DFT results

- 4H-carborundum (P63mc, No. 186), C_Si-C_i complex, 4H polytype, charge +1, spin 1/2, on the quasi-cubic site of Si, about Cs symmetry, nucleus: C with 1 C at 1.47 Å and 3 Si at 1.92 to 2.04 Å, 2.41 Å from the atom with the most spin: r2SCAN on HSE06 geometries (remark: in a test radical the isotropic part was over 25% off the all-electron value) isotropic ¹³C hyperfine coupling constant 35.0 MHz, ¹³C anisotropic hyperfine parameter b (A∥ = a + 2b) 2.59 MHz
- C (Fd-3m), Nb on C's site, charge -1, spin 1, about Td symmetry, nucleus: C with 3 C at 1.49 Å and 1 Nb at 1.90 Å, 1.9 Å from the atom with the most spin, mean of 4 alike: r2SCAN on HSE06 geometries (remark: in a test radical the isotropic part was over 25% off the all-electron value) isotropic ¹³C hyperfine coupling constant -9.89 MHz, ¹³C anisotropic hyperfine parameter b (A∥ = a + 2b) 0.54 MHz